At the DFT-LDA level, a 2D form of monoclinic arsenic(III) selenide (space group #14) (1 layer thick) (remark: doubtful: it includes the strain energy of another functional's geometry) shows a formation energy of 0.03 eV per atom.